IrO2, neutral v_{O} in a sheet, 36-atom simulation cell, O-rich chemical potentials
functional: r²SCAN
formation energy E_f: 2.51 eV

LaSbTe in P4/nmm, neutral Te vacancy, 24-atom cell, from the pure elements
functional: optB88-vdW
formation energy E_f: 2.89 eV

SrMg2CS in P3m1, neutral S_{i}, 30-atom simulation cell, with respect to the elemental phases
functional: MACE-MPA-0+D3(BJ) (machine-learned potential)
formation energy E_f: -0.95 eV

TiPtSe4 in P-3m1, neutral v_{Se} (next to 3 Pt), 24-atom simulation cell, with respect to the elemental phases
functional: rev-vdW-DF2
remark: doubtful: it includes the strain energy of another functional's geometry
formation energy E_f: 1.74 eV

ordered Si0.5Ge0.5 in I-4m2, neutral v_{Ge} (next to 2 Ge and 2 Si), 30-atom simulation cell, Si-rich chemical potentials
functional: SCAN
remark: doubtful: it includes the strain energy of another functional's geometry
formation energy E_f: 3.61 eV

ZrTiPt2Sn2 in R3m, neutral Pt-on-Zr antisite, 24-atom cell, from the pure elements
functional: r²SCAN
formation energy E_f: 4.35 eV

ordered Mg0.25Zn0.75F2 in Immm, neutral v_{F} (site 1 of 3), 36-atom simulation cell, with respect to the elemental phases
functional: r²SCAN
formation energy E_f: 6.13 eV

Na2LiSbO4 in P-6m2, neutral Li_{Na}, (0001) biaxial strain ε = -1% (indexed on the ordered crystal's axes), 32 atoms per cell, elemental reference states
functional: PBEsol
formation energy E_f: -0.34 eV

ScZnAlO4 in R3m, neutral O vacancy (next to 3 Sc and 1 Zn), under -3% of biaxial strain in the (0001) plane (on the ordered crystal's own axes), 28-atom cell, from the pure elements
functional: r2SCAN+D3(BJ)-ATM
formation energy E_f: 6.01 eV

ordered Hf0.5Ti0.5O2 in C2/m, neutral v_{O} (site 2 of 4), 36-atom simulation cell, with respect to the elemental phases
functional: PBEsol
formation energy E_f: 5.87 eV

RuCu2Al6 in P-3m1, neutral Al_{Cu}, 36-atom simulation cell, with respect to the elemental phases
functional: PBEsol
formation energy E_f: 0.80 eV

GeBiSbTe4 in R3m, neutral Bi vacancy, 28-atom cell, from the pure elements
functional: r2SCAN+rVV10
formation energy E_f: 2.11 eV

Ga2AlP3 in P3m1, neutral v_{Al} (site 2 of 2), 48-atom simulation cell, with respect to the elemental phases
functional: MS2
remark: doubtful: it includes the strain energy of another functional's geometry
formation energy E_f: 5.24 eV

θ-Al2O3 in C2/m, neutral O vacancy (site 2 of 3), 30-atom cell, Al-rich
functional: PBE
formation energy E_f: 1.14 eV

ordered Cd0.5Hg0.5Te in P3m1, neutral Hg_{Cd}, 36-atom simulation cell, with respect to the elemental phases
functional: r²SCAN
formation energy E_f: 0.76 eV

SnSi2Ge3 in P3m1, neutral Si vacancy (site 2 of 2), 24-atom cell, from the pure elements
functional: PBEsol
formation energy E_f: 2.13 eV

Ba3Ac in P63/mmc, neutral v_{Ac}, 24-atom simulation cell, Ba-rich chemical potentials
functional: PBEsol
formation energy E_f: 0.85 eV

WPt in P4/mmm, neutral Pt vacancy, 32-atom cell, W-rich
functional: LAK
remark: doubtful: it includes the strain energy of another functional's geometry
formation energy E_f: 2.26 eV

orthorhombic LiMgN, neutral H_{i}, 24-atom simulation cell, with respect to the elemental phases
functional: PBE
remark: doubtful: it includes the strain energy of another functional's geometry
formation energy E_f: 1.98 eV

Li3Sb in Fm-3m, neutral v_{Li} (next to 4 Li and 4 Sb), 32-atom simulation cell, Li-rich chemical potentials
functional: LDA
formation energy E_f: 1.33 eV

Zn2Al5 in C2/m, neutral Zn interstitial, 35-atom cell, Zn-rich
functional: LDA
remark: doubtful: it includes the strain energy of another functional's geometry
formation energy E_f: 0.66 eV

Pt2Al3 in P-3m1, neutral v_{Al} (6-fold site), 30-atom simulation cell, Pt-rich chemical potentials
functional: TPSS
remark: doubtful: it includes the strain energy of another functional's geometry
formation energy E_f: 0.74 eV

Hf2ZrS4Te2, neutral Zr_{Hf} in a sheet, 36-atom simulation cell, with respect to the elemental phases
functional: PBE
remark: doubtful: it includes the strain energy of another functional's geometry
formation energy E_f: -0.07 eV

Pt2Mo-type VNi2, neutral vanadium on the Ni site, 27-atom simulation cell, Ni-rich chemical potentials
functional: PBEsol
formation energy E_f: 1.84 eV